First-principles data

An atomically thin sheet of Mo2SeTe3 in Pm (2-layer stack) was studied in SG4 (remark: doubtful), where its vacuum work function equals 4.32 eV.

Within r2SCAN+SOC, the (100) surface of TiPSe in Immm (10.0 Å film) is found to have a vacuum work function of 4.92 eV.